Simulation summary

crystal & system & method & remark & result \\
\hline
amorphous HfO$_2$ slab, bare before O was replaced by 2 Br at 0.8 per nm² & recoil ejection of Hf from the surface, kick along the outward normal to the Hf atom, which has 5 Hf-O and 1 Hf-Br bonds to the surface and lies 1.65 Å below the highest atom, 1.19 nm² cell at 0 K, one trajectory after a recoil of 19.2 eV, the departing fragment being the kicked atoms with any ligands that hung on them, less any that have broken away & r²SCAN molecular dynamics & a learned potential made the glass & kinetic energy of the departing fragment along the normal (at 13.1 fs) 16.98 eV; kinetic energy of the departing fragment along the normal (at 23.93 fs) 14.51 eV; kinetic energy of the departing fragment along the normal (at 38.11 fs) 11.89 eV; kinetic energy of the departing fragment along the normal (at 50.96 fs) 10.32 eV; kinetic energy of the departing fragment along the normal (at 67.31 fs) 8.98 eV; kinetic energy of the departing fragment along the normal (at 85.09 fs) 5.24 eV \\
reconstructed amorphous SiO$_2$ with free OH, plus 0.7 HF per nm² & recoil ejection of SiF(OH) from the surface, outward-normal kick to SiF(OH) (2× Si-O surface bonds, Si at −1.39 Å relative to the highest atom), 1.45 nm² cell area, 0 K, one trajectory, 18.65 eV recoil, fragment comprising the kicked atoms and ligands that remained bound to them, less any that dissociated & r²SCAN molecular dynamics & a learned potential made the glass & kinetic energy of the departing fragment along the normal (at 7.19 fs) 16.29 eV; kinetic energy of the departing fragment along the normal (at 15.5 fs) 11.64 eV; kinetic energy of the departing fragment along the normal (at 23.93 fs) 7.55 eV; kinetic energy of the departing fragment along the normal (at 36.54 fs) 3.21 eV; kinetic energy of the departing fragment along the normal (at 61.71 fs) 0.91 eV; kinetic energy of the departing fragment along the normal (at 103.71 fs) 0.23 eV \\